DFT results

* Y<sub>4</sub>MgRuZn<sub>2</sub> (space group R-3m, No. 166): DFT-r2SCAN states at the Fermi level 0.58 per eV per atom
* Ag<sub>4</sub>Au<sub>4</sub>Ga (space group I4/mmm, No. 139): DFT-r2SCAN states at the Fermi level 0.25 per eV per atom
* Mg2Pd5ZnSi2 (space group P4/mbm): DFT-r2SCAN states at the Fermi level 0.40 per eV per atom
* Y6Cu5Au (space group Cmmm): DFT-r2SCAN states at the Fermi level 0.53 per eV per atom
* Rb<sub>2</sub>IrBr<sub>2</sub>Cl<sub>4</sub> (space group I4/mmm, No. 139): r²SCAN+rVV10 states at the Fermi level 0.57 per eV per atom
* CaCrC (space group P4/nmm, No. 129): r²SCAN+rVV10 states at the Fermi level 0.44 per eV per atom
* Au<sub>4</sub>Ga<sub>4</sub>Sn<sub>3</sub> (space group Immm, No. 71): DFT-r2SCAN states at the Fermi level 0.39 per eV per atom
* Hf3Nb2Ge3 (space group P63/mcm): DFT-r2SCAN states at the Fermi level 0.54 per eV per atom
* Y<sub>4</sub>ScSe<sub>5</sub> (space group I4/mmm, No. 139): DFT-r2SCAN states at the Fermi level 0.53 per eV per atom
* BaAg<sub>2</sub>ScSe<sub>4</sub> (space group I222, No. 23): r²SCAN+rVV10 states at the Fermi level 0.27 per eV per atom
* TaV5Pt2 (space group P-4m2): DFT-r2SCAN states at the Fermi level 0.89 per eV per atom
* YIrGe (space group P4/nmm, No. 129): DFT-r2SCAN states at the Fermi level 0.40 per eV per atom
* ScHfIrPd (space group F-43m, No. 216): DFT-r2SCAN states at the Fermi level 0.56 per eV per atom
* Sc<sub>11</sub>Ni<sub>4</sub>Cu<sub>9</sub> (space group Cmmm, No. 65): DFT-r2SCAN states at the Fermi level 0.67 per eV per atom
* NdCoGe<sub>3</sub> (space group I4mm, No. 107): DFT-r2SCAN states at the Fermi level 0.33 per eV per atom
* Mg<sub>4</sub>TiIn<sub>5</sub> (space group P4/mmm, No. 123): DFT-r2SCAN states at the Fermi level 0.45 per eV per atom